Q: What does r2SCANh give for Li3Y2AsP2 in R3m?
A: The theoretical smallest direct band-gap energy E_g,dir is 1.46 eV and the density ρ is 3.82 g/cm³.

Q: What does r2SCAN+rVV10 give for Cl2ITe6 in C2/m?
A: The theoretical smallest direct band-gap energy E_g,dir is 1.15 eV.